Calculated properties

With LDA, we obtain for O$_5$SW$_2$ [P4mm] (sheared by +3.6% between the [001] and [110] axes) a calculated band gap E$_g$ of 0.4 eV.
With r2SCAN+rVV10, we obtain for InSbSe$_2$ [R3m] a calculated band gap E$_g$ of 0.3 eV.
Calculations on ordered TlAlSe$_{0.5}$S$_{1.5}$ [C2/m] with vdW-DF3-opt2 yield a calculated band gap E$_g$ of 2.0 eV.
With LDA, we obtain for Al$_4$CdSb$_4$Se [R3m] a calculated band gap E$_g$ of 0.7 eV.
With HSE06, we obtain for NbPd2 [Immm] (at 12 GPa) a calculated band gap E$_g$ of 0.0 eV.
Calculations on CrCsS$_7$Sb$_2$ [C2] (parallel spin alignment) with SCAN0 (remark: doubtful: the step to a band edge, which was taken from another method's bands, may not hold here) yield a calculated band gap E$_g$ of 3.0 eV.
With LDA, we obtain for C$_{10}$H$_{10}$F$_6$IN$_2$P [C2/m] a calculated band gap E$_g$ of 3.4 eV.
With sX-LDA, we obtain for As$_4$O$_7$S [P-1] (at 1.5 GPa) a calculated band gap E$_g$ of 3.5 eV.
In the lab, unstrained Br2Sn (Pnma) shows a band gap of 3.4 eV. Calculations on Br$_2$Sn [Pnma] (uniaxially strained by -1.5% along [001]) with MS1 yield a calculated band gap E$_g$ of 2.7 eV.
With HSE06, we obtain for Al$_2$HfN$_4$Zn [I-42m] a calculated band gap E$_g$ of 3.8 eV.
Measurements on PdTe (NiAs type, P63/mmc) find a band gap of 0 eV (a metal, no gap). With HSE06, we obtain for PdTe [Fm-3m] a calculated band gap E$_g$ of 0.0 eV.
With DD-RSH-CAM, we obtain for Br$_2$ClHTl$_4$ [P2/m] (using the Cs$_4$HClBr$_2$ cell parameters) a calculated band gap E$_g$ of 3.3 eV.
With HSE06, we obtain for LaLuN$_2$ [P4/mmm] (remark: doubtful) a calculated band gap E$_g$ of 0.5 eV.
Calculations on C$_{12}$H$_{10}$I$_2$CdN$_2$O$_4$ [P-1] with LDA yield a calculated band gap E$_g$ of 1.5 eV.
Calculations on C27H20OS2 [P-1] with M06-HF yield a calculated band gap E$_g$ of 7.1 eV.
With HSE06, we obtain for HfS$_4$Se$_4$Sn$_3$ [Pm] a calculated band gap E$_g$ of 0.5 eV.
Calculations on AgGa$_5$Ru$_4$ [P4/mmm] with HISS yield a calculated band gap E$_g$ of 0.0 eV.
With SCAN, we obtain for C6Br3F3 [C2/c] a calculated band gap E$_g$ of 3.2 eV.
Calculations on C5FeS5 [C2/c] (at 2 GPa) with HSE06 yield a calculated band gap E$_g$ of 2.4 eV.
With HSE12s, we obtain for CoNi$_3$Si$_2$ [P-6m2] a calculated band gap E$_g$ of 0.0 eV.
Calculations on Co$_2$Ge$_3$Pd$_5$Si [P3m1] (using the Ni$_5$Co$_2$SiGe$_3$ cell parameters) with v2-sregTM yield a calculated band gap E$_g$ of 0.0 eV.
With r2SCAN-L, we obtain for AgAl$_2$Ni [Pmma] a calculated band gap E$_g$ of 0.0 eV.
With HISS+SOC, we obtain for In$_4$PdPt$_3$ [Im-3m] (uniaxially strained by +0.75% along [110]) a calculated band gap E$_g$ of 0.0 eV.
With BLYP, we obtain for ordered La$_3$In$_{0.5}$Ga$_{0.5}$ [P-6m2] (at 1 GPa) a calculated band gap E$_g$ of 0.0 eV.